DFT results

Mn substituting for Si at the (011) twin boundary in MnP-type NiSi, 3.01 solute atoms per nm² / LDA (remark: the solute's site lies off the boundary plane; the solute changed the boundary's structure) / magnetic moment of the Mn impurity: 3.50 μB